Calculated properties

Task: estimate the DFT-HSE06 result for Hg3S2Se (#15).
Answer: theoretical energy band gap 2.36 eV